First-principles data

YScGeSiO7 (space group P1) | PBE | density 4.030 g/cm³ | mean distance to the nearest neighbour 1.781 Å | lattice constant a 4.840 Å | lattice constant b 5.555 Å | lattice constant c 5.616 Å | mean distance from Y to its 6 nearest neighbours 2.300 Å
InGa5As2PSb3 (space group Cm) | PBE | density 5.133 g/cm³ | mean distance to the nearest neighbour 2.545 Å | lattice constant a 14.11 Å | lattice constant b 4.254 Å | lattice constant c 12.02 Å | β of the conventional cell 115.2 °
GaAlIn2O6 (space group Cm) | PBEsol | density 6.175 g/cm³ | mean distance to the nearest neighbour 1.927 Å | lattice constant a 12.08 Å | lattice constant b 3.168 Å | lattice constant c 5.978 Å | β of the conventional cell 96.86 °
La5LiSi4 (space group Amm2) | PBEsol | density 5.098 g/cm³ | mean distance to the nearest neighbour 2.776 Å | lattice constant a 4.428 Å | lattice constant b 10.52 Å | lattice constant c 11.38 Å | mean distance from La to its 4 nearest neighbours 3.131 Å
Sn2PbZn3As2P4 (space group I2_12_12_1) | PBE | density 5.134 g/cm³ | mean distance to the nearest neighbour 2.459 Å | lattice constant a 5.841 Å | lattice constant b 5.844 Å | lattice constant c 34.66 Å | mean distance from P to its 4 nearest neighbours 2.495 Å
In3SbS4 (space group I-43m) | PBE | density 4.213 g/cm³ | mean distance to the nearest neighbour 2.676 Å | lattice constant a 7.767 Å | mean distance from In to its 4 nearest neighbours 3.174 Å
GaIn2PAs2 (space group Imm2) | PBE | density 5.025 g/cm³ | mean distance to the nearest neighbour 2.512 Å | lattice constant a 4.197 Å | lattice constant b 12.67 Å | lattice constant c 5.970 Å | mean distance from Ga to its 4 nearest neighbours 2.475 Å
PtCo2Ti3GeSi2 (space group Amm2) | PBEsol | density 7.994 g/cm³ | mean distance to the nearest neighbour 2.397 Å | lattice constant a 3.771 Å | lattice constant b 10.38 Å | lattice constant c 6.215 Å | mean distance from Co to its 12 nearest neighbours 2.661 Å
Fe3W3Ge2 (space group Pmmm) | PBE | density 12.83 g/cm³ | mean distance to the nearest neighbour 2.618 Å | lattice constant a 3.339 Å | lattice constant b 4.098 Å | lattice constant c 8.179 Å | mean distance from W to its 12 nearest neighbours 2.732 Å
Ag4BrClI2 (space group I4mm) | PBE+D3(BJ) | density 6.209 g/cm³ | mean distance to the nearest neighbour 2.741 Å | lattice constant a 6.321 Å | lattice constant c 10.72 Å | mean distance from Cl to its 4 nearest neighbours 2.691 Å | mean distance from Br to its 4 nearest neighbours 2.767 Å
Sn3Si2C4Ge (space group P1) | PBE | density 5.676 g/cm³ | mean distance to the nearest neighbour 2.057 Å | lattice constant a 5.015 Å | lattice constant b 6.001 Å | lattice constant c 6.167 Å | mean distance from Si to its 3 nearest neighbours 1.945 Å
Ga4In2La (space group Cmm2) | PBEsol | density 7.004 g/cm³ | mean distance to the nearest neighbour 2.683 Å | lattice constant a 8.642 Å | lattice constant b 8.927 Å | lattice constant c 7.958 Å | mean distance from In to its 5 nearest neighbours 2.798 Å